Crystal & System & Method & Remark & EB(Mo 3d5/2) (EF = 0, calibrated to one experimental line) [eV] & Mo 3d5/2 relative binding energy (substrate line set to zero) [eV] \\
\hline
bare Mo(110) surface & surface Mo atom (bonded to 10 Mo, and to N of the adsorbate; 0.1 Å above the adsorbate-free surface's top heavy atom; one of 3 alike) beside the adsorbed product of the step NMe2* → NMe* + CH3* (earlier: NMe2 is adsorbed alone), coverage 0.89 per nm² & RPBE ΔSCF on r2SCAN+rVV10 geometries & its lab check passed, but had no case like this; the product may have lower forms & 227.84 & -0.06 \\